First-principles data

* amorphous SiO2 surface bearing 4.1 OH groups per nm², dimethylbis(methylcyclopentadienyl)hafnium adsorbed on a full inhibitor layer of (dimethylamino)trimethylsilane (bound by SiMe3(NMe2) + H* → SiC3H9* + C2H7N; 2.8 per nm²), less one molecule per cell,, 1.45 nm² cell, gas at 10 Pa: transition-state theory on HSE06-D3(BJ)//r²SCAN+rVV10 (remark: not checked against measurements; one patch of a glass that a learned potential made; the slab has a lower form; with estimated vibrations) log₁₀ of the equilibrium fractional surface coverage of the undissociated molecule at 250 °C, reactions excluded -6.1